Calculated properties

Crystal; Symmetry; Method; Result
triclinic B2DyIO4; P-1; r²SCAN+rVV10; volume 15.9 Å³ per atom
tetragonal Bi2O8Pb5; P4mm; r²SCAN+rVV10; "density 8.36 g/cm³; cohesive energy 4.11 eV/atom"